| Formula | Symmetry | Case | Functional | Remark | Result |
|---|---|---|---|---|---|
| HfSnS4 | C2/m, No. 12 | - | HSE06+D3(BJ) | - | calculated widest DOS gap near the Fermi level EF 1.035 eV; calculated gap between the highest occupied and lowest unoccupied levels 1.035 eV |
| dolerophanite (Cu2SO5) | - | bismuth dopant on a copper site (4-fold site), Bi doping level: 12.5% | hybrid DFT (HSE06) | doubtful | calculated widest DOS gap near the Fermi level EF 1.576 eV; calculated gap between the highest occupied and lowest unoccupied levels 1.576 eV; total magnetization of the cell 2 μ_B; largest local magnetic moment (spin contribution) 0.763 μ_B |
| Mg6SnO8 | Fm-3m, No. 225 | sulfur dopant on an oxygen site (6-fold site), S doping level: 6.25% | DD-r²SCANH | - | calculated widest DOS gap near the Fermi level EF 6.730 eV; calculated gap between the highest occupied and lowest unoccupied levels 6.730 eV |
| Bi3Sb3S4Te5 | P1 | Si substituting for Bi (next to 3 S and 3 Te), 1 in 6 | HSE06+D3(BJ) | - | calculated widest DOS gap near the Fermi level EF 0.742 eV; calculated gap between the highest occupied and lowest unoccupied levels 0.000 eV |